## Au2Al (space group Pnma)
SOGGA results
remark: doubtful: it includes the strain energy of another functional's geometry
formation energy from the elements: -0.36 eV per atom
measured: Au2Al (γ): formation enthalpy = -104.7 kJ/mol

## zeta-V2O5, neutral hydrogen interstitial (H_i), O-rich environment, 42 atoms per supercell
DFT-PBEsol results
remark: doubtful
energy of formation: -0.92 eV

## SrAg2Zn (space group R-3m, rhombohedral), (11-20) slab, 9.1 Å thick
DFT-r2SCAN results
average nearest-neighbor distance ⟨dNN⟩: 2.802 Å
separation of the film's two opposite outermost atomic planes: 6.773 Å
shortest nearest-neighbor distance: 2.654 Å

## LaSc5Zn4 (space group P4/mmm), (101) surface, 9.8 Å film
vdW-DF3-opt2 results
remark: doubtful: it includes the strain energy of another functional's geometry
surface energy per unit area: 1.49 J m-2

## ScCo4Au (space group F-43m, cubic), substitutional gallium impurity at the gold site (Ga_Au), 1 of 4 replaced
vdW-DF2 results
density of states within about 0.4 eV of the Fermi energy: 1.304 states/eV per atom
spin polarisation in the vicinity of the Fermi level: -67.39 %
largest atomic spin magnetic moment: 1.428 Bohr magnetons

## Y9Zn2Ga (space group Cmmm, orthorhombic)
PET-MAD-S 1.6 (machine-learned potential) results
bulk modulus K: 47 GPa

## Mo3GeSi5 (space group Imm2, orthorhombic), (110) slab, 12.2 Å thick
DFT-PBEsol results
surface energy per unit area: 2.67 J m-2

## Nb6VPd (space group I4/mmm, tetragonal), substitutional tantalum impurity at the vanadium site (Ta_V), 1 of 4 replaced
DFT-PBEsol results
density of states within about 0.4 eV of the Fermi energy: 0.991 states/eV per atom

## ZrNiSi (space group Imm2, orthorhombic), neutral carbon interstitial (C_i), 24 atoms per supercell, pure elements as reference
DFT-PBEsol results
energy of formation: 0.60 eV

## Cd3Zn2S2Te3 (space group Imm2, orthorhombic), (100) slab, 4.3 Å thick
DFT-r2SCAN results
surface energy per unit area: 0.27 J m-2

## YCu6Ga6 (space group C2/m, monoclinic), substitutional silicon impurity at the gallium site (Si_Ga) (site 3 of 3), 1 of 12 replaced
SG4 results
density of states within about 0.4 eV of the Fermi energy: 0.259 states/eV per atom

## Pt4Si (space group P4/nmm, tetragonal), (100) slab, 3.9 Å thick
HSEsol results
remark: doubtful
density of states within about 0.2 eV of the Fermi energy: 0.418 states/eV per atom